Calculated properties

When a surface Zr atom (bonded to 7 O and H, and to Si of the adsorbate; 1.2 Å below the adsorbate-free surface's top heavy atom) beside reacted SiH2I2 (split into SiH2 (on O and Zr), I (on Zr) and I (with no bond to the surface)) on hydroxylated monoclinic ZrO2(-111), with 4.5 bridging OH per nm² (coverage 0.75 per nm²) is calculated with r2SCAN ΔSCF on r2SCAN+rVV10 geometries (remark: its lab check passed, but had no case like this; other products may be lower; less sure, as electrons probably drifted into a level that the hole pulls down; less sure for a transition metal in a compound), the Zr 3d5/2 core-level shift with respect to the substrate line is 0.27 eV and the Zr 3d5/2 core-level shift from the substrate line (final-state part only) is 0.00 eV.